Calculated properties

- Ca2PdPt3Ge4 (space group P-4m2), (001) surface, ending in Ca over Pt: r²SCAN WF 2.2 eV
- MnCu4In(0001) (space group P63mc, #186), outermost layer 3 Cu, subsurface Mn: r²SCAN WF 4.7 eV
- TbNiGa(100) (space group Pnma, #62), outermost layer half a plane of Tb, subsurface Ga: r²SCAN WF 3.4 eV
- SrZn11 (space group I41/amd), (210) surface, ending in half a plane of Zn over Zn and 3 Zn: r²SCAN WF 3.8 eV